Computed values

TASK gives a (11-20) thin film of KPtF6 (potassium hexafluoroplatinate(V)) (about 7 Å thick) (remark: doubtful: the average over energy may be far from the value at the Fermi level itself, and can even change the other way) a N(E) within ~0.2 eV of E_F of 1.712 states/eV per atom.

r²SCAN+SOC predicts that Au2BiPd2 (P4/mbm) has a N(E) within ~0.2 eV of E_F of 0.457 states/eV per atom.